V–Cs pair (neutral atoms, isolated), screened-to-unscreened ratio of the internuclear potential, for the lowest state found; scalar-relativistic r²SCAN (remark: not checked against measurements; r2SCAN's free V atom has a configuration that isn't the lowest in CCSD(T)); screening function of the repulsive pair potential at 1 Å 0.00972; screening function of the repulsive pair potential at 1.1 Å 0.00704; screening function of the repulsive pair potential at 1.2 Å 0.00517; screening function of the repulsive pair potential at 1.3 Å 0.00381; screening function of the repulsive pair potential at 1.4 Å 0.00277; screening function of the repulsive pair potential at 1.5 Å 0.00200
an isolated pair of neutral Si and Sb atoms, lowest electronic state found, the interaction energy over the bare nuclei's repulsion; scalar-relativistic r²SCAN (remark: not checked against measurements); screening function of the repulsive pair potential at 1.3 Å 0.00433; screening function of the repulsive pair potential at 1.4 Å 0.00306; screening function of the repulsive pair potential at 1.5 Å 0.00206; screening function of the repulsive pair potential at 1.6 Å 0.00127; screening function of the repulsive pair potential at 1.8 Å 0.000210; screening function of the repulsive pair potential at 2 Å -0.000347
Tc–Ag pair (neutral atoms, isolated), screened-to-unscreened ratio of the internuclear potential, for the lowest state found; scalar-relativistic r²SCAN (remark: not checked against measurements; r2SCAN's free Tc atom has a configuration that isn't the lowest in CCSD(T)); screening function of the repulsive pair potential at 1.8 Å 0.000351; screening function of the repulsive pair potential at 2 Å 9.18e-05; screening function of the repulsive pair potential at 2.2 Å -4.19e-05; screening function of the repulsive pair potential at 2.4 Å -0.000103
an isolated pair of neutral Ir and Au atoms, lowest electronic state found, the interaction energy over the bare nuclei's repulsion; scalar-relativistic r²SCAN (remark: not checked against measurements; lacks spin-orbit coupling, which matters here); screening function of the repulsive pair potential at 1.2 Å 0.00178; screening function of the repulsive pair potential at 1.3 Å 0.00123; screening function of the repulsive pair potential at 1.4 Å 0.000831; screening function of the repulsive pair potential at 1.5 Å 0.000551; screening function of the repulsive pair potential at 1.6 Å 0.000354; screening function of the repulsive pair potential at 1.8 Å 0.000121
an isolated pair of neutral Ba and Pt atoms, lowest electronic state found, the interaction energy over the bare nuclei's repulsion; scalar-relativistic r²SCAN (remark: not checked against measurements); screening function of the repulsive pair potential at 0.4 Å 0.0578; screening function of the repulsive pair potential at 0.45 Å 0.0454; screening function of the repulsive pair potential at 0.5 Å 0.0365; screening function of the repulsive pair potential at 0.6 Å 0.0243; screening function of the repulsive pair potential at 0.7 Å 0.0163; screening function of the repulsive pair potential at 0.8 Å 0.0112
Zr–Sn pair (neutral atoms, isolated), screened-to-unscreened ratio of the internuclear potential, for the lowest state found; scalar-relativistic r²SCAN (remark: not checked against measurements; r2SCAN's free Zr atom has a configuration that isn't the lowest in CCSD(T)); screening function of the repulsive pair potential at 1.8 Å 0.000538; screening function of the repulsive pair potential at 2 Å 0.000174; screening function of the repulsive pair potential at 2.2 Å -2.65e-05; screening function of the repulsive pair potential at 2.4 Å -0.000127
Be–W pair (neutral atoms, isolated), screened-to-unscreened ratio of the internuclear potential, for the lowest state found; scalar-relativistic r²SCAN (remark: not checked against measurements); screening function of the repulsive pair potential at 0.45 Å 0.0685; screening function of the repulsive pair potential at 0.5 Å 0.0555; screening function of the repulsive pair potential at 0.6 Å 0.0376
an isolated pair of neutral Cl and Au atoms, lowest electronic state found, the interaction energy over the bare nuclei's repulsion; scalar-relativistic r²SCAN (remark: not checked against measurements); screening function of the repulsive pair potential at 1.3 Å 0.00225; screening function of the repulsive pair potential at 1.4 Å 0.00145; screening function of the repulsive pair potential at 1.5 Å 0.000868; screening function of the repulsive pair potential at 1.6 Å 0.000449; screening function of the repulsive pair potential at 1.8 Å -5.09e-05; screening function of the repulsive pair potential at 2 Å -0.000274
Cr–Rb pair (neutral atoms, isolated), screened-to-unscreened ratio of the internuclear potential, for the lowest state found; scalar-relativistic r²SCAN (remark: not checked against measurements); screening function of the repulsive pair potential at 0.6 Å 0.0400; screening function of the repulsive pair potential at 0.7 Å 0.0280; screening function of the repulsive pair potential at 0.8 Å 0.0195; screening function of the repulsive pair potential at 0.9 Å 0.0136; screening function of the repulsive pair potential at 1 Å 0.00965; screening function of the repulsive pair potential at 1.1 Å 0.00690
H–Ni pair (neutral atoms, isolated), screened-to-unscreened ratio of the internuclear potential, for the lowest state found; scalar-relativistic r²SCAN (remark: not checked against measurements); screening function of the repulsive pair potential at 0.6 Å 0.0449; screening function of the repulsive pair potential at 0.7 Å 0.0278; screening function of the repulsive pair potential at 0.8 Å 0.0159; screening function of the repulsive pair potential at 0.9 Å 0.00725; screening function of the repulsive pair potential at 1 Å 0.000951; screening function of the repulsive pair potential at 1.1 Å -0.00358
an isolated pair of neutral C and Mn atoms, lowest electronic state found, the interaction energy over the bare nuclei's repulsion; scalar-relativistic r²SCAN (remark: not checked against measurements); screening function of the repulsive pair potential at 0.8 Å 0.0196; screening function of the repulsive pair potential at 0.9 Å 0.0116; screening function of the repulsive pair potential at 1 Å 0.00647; screening function of the repulsive pair potential at 1.1 Å 0.00303; screening function of the repulsive pair potential at 1.2 Å 0.000687; screening function of the repulsive pair potential at 1.3 Å -0.000880
C–Tc pair (neutral atoms, isolated), screened-to-unscreened ratio of the internuclear potential, for the lowest state found; scalar-relativistic r²SCAN (remark: not checked against measurements); screening function of the repulsive pair potential at 0.45 Å 0.0883; screening function of the repulsive pair potential at 0.5 Å 0.0726; screening function of the repulsive pair potential at 0.6 Å 0.0498
Li–V pair (neutral atoms, isolated), screened-to-unscreened ratio of the internuclear potential, for the lowest state found; scalar-relativistic r²SCAN (remark: not checked against measurements; r2SCAN's free V atom has a configuration that isn't the lowest in CCSD(T)); screening function of the repulsive pair potential at 1.8 Å 0.000996; screening function of the repulsive pair potential at 2 Å -0.000359; screening function of the repulsive pair potential at 2.2 Å -0.00128
Na–Cs pair (neutral atoms, isolated), screened-to-unscreened ratio of the internuclear potential, for the lowest state found; scalar-relativistic r²SCAN (remark: not checked against measurements); screening function of the repulsive pair potential at 0.6 Å 0.0471; screening function of the repulsive pair potential at 0.7 Å 0.0341; screening function of the repulsive pair potential at 0.8 Å 0.0242; screening function of the repulsive pair potential at 0.9 Å 0.0172; screening function of the repulsive pair potential at 1 Å 0.0126; screening function of the repulsive pair potential at 1.1 Å 0.00945
Co–Y pair (neutral atoms, isolated), screened-to-unscreened ratio of the internuclear potential, for the lowest state found; scalar-relativistic r²SCAN (remark: not checked against measurements); screening function of the repulsive pair potential at 0.25 Å 0.176; screening function of the repulsive pair potential at 0.3 Å 0.139; screening function of the repulsive pair potential at 0.35 Å 0.107; screening function of the repulsive pair potential at 0.4 Å 0.0854; screening function of the repulsive pair potential at 0.45 Å 0.0689; screening function of the repulsive pair potential at 0.5 Å 0.0558
Cl–Xe pair (neutral atoms, isolated), screened-to-unscreened ratio of the internuclear potential, for the lowest state found; scalar-relativistic r²SCAN (remark: not checked against measurements); screening function of the repulsive pair potential at 0.6 Å 0.0440; screening function of the repulsive pair potential at 0.7 Å 0.0310; screening function of the repulsive pair potential at 0.8 Å 0.0228; screening function of the repulsive pair potential at 0.9 Å 0.0173; screening function of the repulsive pair potential at 1 Å 0.0133; screening function of the repulsive pair potential at 1.1 Å 0.0102
K–Ca pair (neutral atoms, isolated), screened-to-unscreened ratio of the internuclear potential, for the lowest state found; scalar-relativistic r²SCAN (remark: not checked against measurements); screening function of the repulsive pair potential at 0.2 Å 0.272; screening function of the repulsive pair potential at 0.25 Å 0.219; screening function of the repulsive pair potential at 0.3 Å 0.175; screening function of the repulsive pair potential at 0.35 Å 0.140; screening function of the repulsive pair potential at 0.4 Å 0.114; screening function of the repulsive pair potential at 0.45 Å 0.0943
Ni–Hf pair (neutral atoms, isolated), screened-to-unscreened ratio of the internuclear potential, for the lowest state found; scalar-relativistic r²SCAN (remark: not checked against measurements; lacks spin-orbit coupling, which matters here); screening function of the repulsive pair potential at 1.6 Å 0.000132; screening function of the repulsive pair potential at 1.8 Å -9.64e-05; screening function of the repulsive pair potential at 2 Å -0.000193
K–Mo pair (neutral atoms, isolated), screened-to-unscreened ratio of the internuclear potential, for the lowest state found; scalar-relativistic r²SCAN (remark: not checked against measurements); screening function of the repulsive pair potential at 0.25 Å 0.186; screening function of the repulsive pair potential at 0.3 Å 0.147; screening function of the repulsive pair potential at 0.35 Å 0.119; screening function of the repulsive pair potential at 0.4 Å 0.0946; screening function of the repulsive pair potential at 0.45 Å 0.0760; screening function of the repulsive pair potential at 0.5 Å 0.0623
an isolated pair of neutral Li and Ta atoms, lowest electronic state found, the interaction energy over the bare nuclei's repulsion; scalar-relativistic r²SCAN (remark: not checked against measurements); screening function of the repulsive pair potential at 0.125 Å 0.365; screening function of the repulsive pair potential at 0.15 Å 0.313; screening function of the repulsive pair potential at 0.2 Å 0.231; screening function of the repulsive pair potential at 0.25 Å 0.174; screening function of the repulsive pair potential at 0.3 Å 0.136; screening function of the repulsive pair potential at 0.35 Å 0.109
an isolated pair of neutral Na and Rb atoms, lowest electronic state found, the interaction energy over the bare nuclei's repulsion; scalar-relativistic r²SCAN (remark: not checked against measurements); screening function of the repulsive pair potential at 1.1 Å 0.0106; screening function of the repulsive pair potential at 1.2 Å 0.00828; screening function of the repulsive pair potential at 1.3 Å 0.00639; screening function of the repulsive pair potential at 1.4 Å 0.00487; screening function of the repulsive pair potential at 1.5 Å 0.00369; screening function of the repulsive pair potential at 1.6 Å 0.00278
Ti–In pair (neutral atoms, isolated), screened-to-unscreened ratio of the internuclear potential, for the lowest state found; scalar-relativistic r²SCAN (remark: not checked against measurements; r2SCAN's free Ti atom has a configuration that isn't the lowest in CCSD(T)); screening function of the repulsive pair potential at 1 Å 0.00960; screening function of the repulsive pair potential at 1.1 Å 0.00709; screening function of the repulsive pair potential at 1.2 Å 0.00521; screening function of the repulsive pair potential at 1.3 Å 0.00380; screening function of the repulsive pair potential at 1.4 Å 0.00276; screening function of the repulsive pair potential at 1.5 Å 0.00200
an isolated pair of neutral Cr and Bi atoms, lowest electronic state found, the interaction energy over the bare nuclei's repulsion; scalar-relativistic r²SCAN (remark: not checked against measurements; lacks spin-orbit coupling, which matters here); screening function of the repulsive pair potential at 1.8 Å 0.000414; screening function of the repulsive pair potential at 2 Å 0.000119; screening function of the repulsive pair potential at 2.2 Å -3.25e-05; screening function of the repulsive pair potential at 2.4 Å -0.000105
Cu–Bi pair (neutral atoms, isolated), screened-to-unscreened ratio of the internuclear potential, for the lowest state found; scalar-relativistic r²SCAN (remark: not checked against measurements; lacks spin-orbit coupling, which matters here); screening function of the repulsive pair potential at 1.1 Å 0.00400; screening function of the repulsive pair potential at 1.2 Å 0.00273; screening function of the repulsive pair potential at 1.3 Å 0.00187; screening function of the repulsive pair potential at 1.4 Å 0.00126; screening function of the repulsive pair potential at 1.5 Å 0.000830; screening function of the repulsive pair potential at 1.6 Å 0.000527
F–Mn pair (neutral atoms, isolated), screened-to-unscreened ratio of the internuclear potential, for the lowest state found; scalar-relativistic r²SCAN (remark: not checked against measurements); screening function of the repulsive pair potential at 0.4 Å 0.115; screening function of the repulsive pair potential at 0.45 Å 0.0907; screening function of the repulsive pair potential at 0.5 Å 0.0711; screening function of the repulsive pair potential at 0.6 Å 0.0444; screening function of the repulsive pair potential at 0.7 Å 0.0289; screening function of the repulsive pair potential at 0.8 Å 0.0196
pair of neutral W atoms in vacuum, screened-to-unscreened ratio of the internuclear potential, for the lowest state found; scalar-relativistic r²SCAN (remark: not checked against measurements); screening function of the repulsive pair potential at 1 Å 0.00334
C–Cr pair (neutral atoms, isolated), screened-to-unscreened ratio of the internuclear potential, for the lowest state found; scalar-relativistic r²SCAN (remark: not checked against measurements); screening function of the repulsive pair potential at 0.1 Å 0.502; screening function of the repulsive pair potential at 0.125 Å 0.439; screening function of the repulsive pair potential at 0.15 Å 0.386; screening function of the repulsive pair potential at 0.2 Å 0.299; screening function of the repulsive pair potential at 0.25 Å 0.232; screening function of the repulsive pair potential at 0.3 Å 0.182
Pd–W pair (neutral atoms, isolated), screened-to-unscreened ratio of the internuclear potential, for the lowest state found; scalar-relativistic r²SCAN (remark: not checked against measurements); screening function of the repulsive pair potential at 0.9 Å 0.00721; screening function of the repulsive pair potential at 1 Å 0.00482
an isolated pair of neutral Zn and Lu atoms, lowest electronic state found, the interaction energy over the bare nuclei's repulsion; scalar-relativistic r²SCAN (remark: not checked against measurements); screening function of the repulsive pair potential at 1.4 Å 0.00121; screening function of the repulsive pair potential at 1.5 Å 0.000867; screening function of the repulsive pair potential at 1.6 Å 0.000628; screening function of the repulsive pair potential at 1.8 Å 0.000333; screening function of the repulsive pair potential at 2 Å 0.000172; screening function of the repulsive pair potential at 2.2 Å 7.9e-05
an isolated pair of neutral He and Co atoms, lowest electronic state found, the interaction energy over the bare nuclei's repulsion; scalar-relativistic r²SCAN (remark: not checked against measurements; r2SCAN's free Co atom has a configuration that isn't the lowest in CCSD(T)); screening function of the repulsive pair potential at 0.45 Å 0.0941; screening function of the repulsive pair potential at 0.5 Å 0.0765; screening function of the repulsive pair potential at 0.6 Å 0.0520; screening function of the repulsive pair potential at 0.7 Å 0.0357; screening function of the repulsive pair potential at 0.8 Å 0.0242; screening function of the repulsive pair potential at 0.9 Å 0.0161
Ca–Hf pair (neutral atoms, isolated), screened-to-unscreened ratio of the internuclear potential, for the lowest state found; scalar-relativistic r²SCAN (remark: not checked against measurements; lacks spin-orbit coupling, which matters here); screening function of the repulsive pair potential at 1.6 Å 0.000904; screening function of the repulsive pair potential at 1.8 Å 0.000445; screening function of the repulsive pair potential at 2 Å 0.000202; screening function of the repulsive pair potential at 2.2 Å 7.77e-05; screening function of the repulsive pair potential at 2.4 Å 5e-06; screening function of the repulsive pair potential at 2.6 Å -5e-05
O–La pair (neutral atoms, isolated), screened-to-unscreened ratio of the internuclear potential, for the lowest state found; scalar-relativistic r²SCAN (remark: not checked against measurements; the basis may hold a barely bound electron too tightly); screening function of the repulsive pair potential at 0.35 Å 0.122